Simulation summary

Task: estimate the PBEsol result for the (1 1 0) surface plane of Ni3FeB2 (#42) (3.6 Å film) (remark: not the ground state).
Answer: WF 4.7 eV

Task: estimate the MACE-MPA-0+D3(BJ) (machine-learned potential) result for a neutral vacancy on the sulfur sublattice (site 2 of 2) in SnSSe (#156) (24-atom cell, from the pure elements).
Answer: energy of formation 1.8 eV

Q: What does r2SCAN+rVV10 give for Ba2Sr2IrRhO8 (Amm2)?
A: The density of states N(E) averaged over approximately EF ± 0.4 eV is 0.315 states/eV per atom, the spin polarisation in the vicinity of the Fermi level is -53.96 % and the maximum atom-resolved spin moment is 0.883 μ_B.

Q: What does PET-OMAD-S (machine-learned potential) give for InGa2AlAs2N2 (Cm)?
A: The polycrystalline longitudinal sound velocity is 5.394 km s⁻¹, the polycrystalline shear wave velocity is 2.914 km s⁻¹ and the Debye temperature ΘD from the average sound velocity is 373.5 K.